ωB97M-V//r2SCAN+rVV10 predicts that the etch step (*O)3Si(OH) + HF(g) + NH3(g) → (*O)2SiF(OH) + *OH + NH3(g) (HF breaking the Si-O back bond, with NH3 as the proton's relay) on silanol-terminated alpha-cristobalite SiO2 (101) surface, 4.9 OH nm⁻², all single silanols (1.63 nm² surface cell) (remark: not checked against measurements; a proton is already shared or passed in the adsorbed state; other bonds change too) has a combined adsorption energy of the two reactant molecules before reaction (negative = exothermic) of -1.58 eV.